Simulation summary

DFT-PBEsol run on intergranular self-diffusion of titanium along the (10-11)[1-210] symmetrical tilt boundary in its hcp phase (remark: the same calculation in r2SCAN missed its lab check; not relaxed in its magnetic state) finished: energy of formation of a Ti vacancy = 1.30 eV